Calculated properties

We ran PW6B95-D3(BJ)//ωB97X-D3(BJ) on the vapor-phase ligand metathesis of RuF5 with SiCl4 giving RuClF4 and SiCl3F (remark: not checked against measurements) and found that its activation enthalpy ΔH‡ at 298 K (quartet pathway, relative to isolated reactants) is -36.1 kJ/mol.
We ran DFT-r2SCAN on vacancy-mediated migration of sodium in trigonal vanadium nitride (V2N) in P-31m (replacing vanadium, with a vanadium-site vacancy as its partner) (remark: not checked against measurements; activation energies built on it missed their lab check) and found that its 3D migration barrier is 3.21 eV and its highest saddle-point energy for solute jumps, relative to the most stable solute–vacancy pair is 1.60 eV.
When substitutional carbon on the oxygen site next to substitutional scandium on the hafnium site in o-HfO2 in Pca21 (most stable geometry for each charge state) is calculated with DFT-HSE06 (remark: not checked against measurements), the change in defect formation energy at -1.5% volumetric strain under hydrostatic deformation, charge state +3, Fermi level at the VBM is 168 meV, the change in defect formation energy at +1.5% volumetric strain under hydrostatic deformation, charge state +3, Fermi level at the VBM is -186 meV, the formation enthalpy change of the defect in charge state +3 with -2% equibiaxial strain in the (001) plane, Fermi energy at the valence-band edge is 350 meV, the formation enthalpy change of the defect in charge state +3 with +2% equibiaxial strain in the (001) plane, Fermi energy at the valence-band edge is -381 meV, the strain-induced shift in formation energy for charge state q = +3 with E_F at the valence band maximum, uniaxial stress along [100], ε = -1% is 80 meV and the strain-induced shift in formation energy for charge state q = +3 with E_F at the valence band maximum, uniaxial stress along [100], ε = +1% is -84 meV.
When adsorbed CH3 on RhAl(110) (mixed Al/Rh termination, C precoverage 8.9 nm⁻²) (in-plane cell area 1.01 nm²) is calculated with RPBE//rev-vdW-DF2 (remark: the same calculation in rev-vdW-DF2 missed its lab check on clean surfaces; the surface itself rearranges; the layer rearranges into a lower form than its reference; the layer has a lower arrangement that the search missed; may include a further rebuilding of the surface; the layer is metastable), the E_ad (negative = bound) is -2.54 eV.
We ran DFT-HSE06 on Ir on Ti's site in tetragonal SrTiO3 in I4/mcm (charge +1, spin 1, about C1 symmetry, nucleus: O with 1 Ir at 1.96 Å, 1 Ti at 2.00 Å and 2 Sr at 2.65 to 2.75 Å, 1.96 Å from the atom with the most spin, mean of 2 alike) (remark: some of the distortion may be the host's own) and found that its site-projected net spin of p character (PAW sphere) is 0.045 electrons.
When substitutional iodine on the arsenic site in CuAu-ordered Ga0.5Al0.5As (alloy with an ordered atomic arrangement) is calculated with DFT-r2SCAN, the net atomic charge of I from Bader analysis, defect charge state +2 is -0.65 e and the net atomic charge of I from Bader analysis, defect charge state 0 is -0.72 e.
We ran a mean-field microkinetic model on rev-vdW-DF2 (worse than guessing on published processes) on nickel thermal ALD on Ni(111), precursor Ni(CO)4, second reactant CH3CH2I, third reactant H2 (doses: 10 Pa for 2 s then 100 Pa for 10 s then 100 Pa for 10 s, with 5 s purges) (remark: this model missed its lab check; may miss an oxide, with no Hubbard U; the model has no sink for the precursor's carbon, so any that stays limits growth; unlimited, CVD-like growth from an endless supply of gas) and found that its net Ni growth per cycle at 300 °C is 120000 atoms/nm² and its net Ni growth per cycle at 400 °C is 160000 atoms/nm².
We ran DFT-r2SCAN on Mo at the coincidence interface of Ir(111) with β-Si3N4(0001) (one solute atom per 1.60 nm², matched at 25:3 surface cells, rotated by 30°, Si3N4 strained by 3.2% and 3.2%) (remark: this method missed its lab check; an idealized interface, with no sites tried inside the Si3N4; the fracture surfaces are metastable; includes a transfer of charge that parted faces wouldn't have) and found that its Rice-Wang ΔW_sep per solute, solute retained on the cleaved Si3N4 surface (< 0 embrittling) is 2.67 eV and its solute-induced change in the work of separation per unit area, with the solute left on the Si3N4 fracture surface is 0.27 J/m².
When the etch step *Zn + *SH + HF(g) + HF(g) → *Zn-F + HF(g) + H2S(g) (HF turning SH into H2S, with a second HF as the proton's relay) on zinc-blende ZnS(110), with one H2S for each top Zn, a third of them split into SH and H (1.22 nm² cell) is calculated with rev-vdW-DF2//r2SCAN+rVV10 (remark: not checked against measurements; a better way to the gas may need less; a lower path may exist; other bonds change too; the products lie above the transition state; the reference surface relaxed to a lower form; the saddle covers only part of the step), the E_a,overall (largest rise from any state to a later one, incl. desorption) is 1.80 eV.
We ran optB88-vdW//rev-vdW-DF2 on the reaction SiH2I2* → SiHI2* + H* on Si-terminated MnP-type RhSi(011) (axes b < a < c) precovered with 4.4 CH2CHCH2 per nm² (in-plane cell area 1.58 nm²) (remark: not checked against measurements; the layer rearranges into a higher form than its reference, and a lower one may exist) and found that its surface reaction energy ΔE, each adsorbate in its own cell is -0.50 eV.
We ran harmonic transition-state theory on rev-vdW-DF2 on H elimination from adsorbed Pt(CH2CHCH2)2 to adsorbed Pt(CH2CHCH2)(CH2CHCH) on Si-terminated PtSi(011) (lattice axes b < a < c) carrying 15.8 preadsorbed Si/nm² (in-plane cell area 1.58 nm²) (remark: this method missed its lab check on clean surfaces' barriers; the surface itself rearranges; the layer rearranges into a higher form than its reference, and a lower one may exist; the search may have missed a lower arrangement of the layer; may be too fast, as any rise to the separated fragments isn't counted) and found that its log10 of the rate constant of the forward reaction in s⁻¹ at 200 °C is -1.2, its log10 of the rate constant of the forward reaction in s⁻¹ at 300 °C is 1.2, its log10 of the rate constant of the forward reaction in s⁻¹ at 400 °C is 3.0 and its log10 of the fraction of gas-phase collisions with the surface that lead to reaction at 300 °C is 0.0.
When the etch step (*GeF)(*Si)2SiF + F2(g) → (*Si)2SiF2 + *GeF2 (F2 breaking the Si-Ge dimer bond) on F-terminated Si0.5Ge0.5(100)-(2×1) with one F per dimer atom (reacting Si initially bonded to F (1.59 Å), Si (2.35 Å), Si (2.35 Å) and Ge (2.47 Å), breaking the 2.47 Å bond, cell area 1.22 nm²) is calculated with r2SCAN+rVV10 (remark: one random arrangement of the alloy), the equilibrium length of the product's new Si-F bond is 1.59 Å and the equilibrium length of the product's new Ge-F bond is 1.72 Å.
We ran RPBE//rev-vdW-DF2 on MoO2 overlayer on Mo(111) (in-plane cell area 1.2 nm²) (remark: not checked against measurements) and found that its integral adsorption energy per adsorbate at 0.8 nm⁻² (negative if bound) is -5.94 eV, its integral adsorption energy per adsorbate at 2.5 nm⁻² (negative if bound) is -6.19 eV, its integral adsorption energy per adsorbate at 3.3 nm⁻² (negative if bound) is -5.93 eV, its integral adsorption energy per adsorbate at 5.0 nm⁻² (negative if bound) is -5.72 eV, its integral adsorption energy per adsorbate at 5.8 nm⁻² (negative if bound) is -5.43 eV and its integral adsorption energy per adsorbate at 6.7 nm⁻² (negative if bound) is -5.15 eV.
We ran optB88-vdW//rev-vdW-DF2 on CHNH2(a) → CHNH(a) + H(a) on the Al-terminated (100) face of NiAl (remark: the same calculation in rev-vdW-DF2 missed its lab check) and found that its activation energy from the adsorbed reactant is 0.86 eV.
When the reaction AlBr* → Al* + Br* on Al-terminated D023-ZrAl3(110) is calculated with RPBE//rev-vdW-DF2 (remark: this method puts whole depositions too far uphill), the surface reaction energy ΔE, each adsorbate in its own cell is -0.30 eV.
When substitutional aluminum on the silicon site next to an oxygen vacancy in zircon-type ZrSiO4 (charge +2, spin 1/2, about C1 symmetry, nucleus: O with 2 Zr at 2.18 to 2.24 Å and 1 O at 2.45 Å, with the most spin) is calculated with r2SCAN on HSE06 geometries, the ¹⁷O quadrupolar coupling constant C_Q is -15.6 MHz and the spin density integrated over the atom's Voronoi cell is 0.906 electrons.